Meep, on r2SCAN run on molybdenum aluminum silicide (MoAlSi) in #151 finished: wire-grid polarisation extinction ratio for 365 nm light = 46.3 dB, transmittance of the wire-grid polariser at a wavelength of 365 nm = 58 %